Calculations on tetragonal Ga₇N₂P₅ (I-4m2, No. 119) with MACE-MPA-0 (machine-learned potential) yield a formation energy of -0.31 eV/atom.
Calculations on monoclinic Ga₂Ba₃ (C2/c, No. 15) with HSE06 hybrid DFT yield a density of states within about 0.2 eV of the Fermi level of 0.439 states/eV per atom.
Calculations on orthorhombic PbSn₂TeO₄Br₂ (Amm2, No. 38) with MACE-MPA-0 (machine-learned potential) yield a formation energy of -1.25 eV/atom.
Calculations on rhombohedral Ga₅InNP₄As (R3, No. 146) with PET-OMAD-S (machine-learned potential) yield an elastic constant C44 of 37.65 GPa, a highest zone-centre vibration of the computed cell of 491.8 cm⁻¹, an energy of mixing from In6NP4As and Ga6NP4As in the R3 structure of 4.201 meV/atom, a Poisson's ratio (Hill average) of 0.270, a Vickers hardness (empirical estimate) of 6.705 GPa and a longitudinal speed of sound in a polycrystal of 5.431 km/s.
With DFT (PBEsol), we obtain for the (110) surface plane of cubic ZnAu₂Mn (Fm-3m, No. 225) (4.4 Å film) (remark: doubtful) a spin polarisation near the Fermi level of -28.85 %.
Calculations on Mg at the Ni position (Mg_Ni) in rhombohedral double perovskite NiMnLa₂O₆ (1 in 4) with r2SCAN+rVV10 yield a net spin moment of the cell of 18 μB and a largest spin moment on one atom of 2.761 μB.
Calculations on Sr at the K position (Sr_K) in tetragonal Sc₂K₂As₂O (I4/mmm, No. 139) (1 in 10) with DFT (PBEsol) yield a computed gap between filled and empty levels of 0.000 eV.
Calculations on triclinic C₁₄N₂H₆SeS (P1, No. 1) with PBEsol+D3(BJ) (remark: doubtful: it includes the strain energy of another functional's geometry) yield an energy of mixing from C7NH3S and C7NH3Se in the P1 structure of 0.295 meV/atom.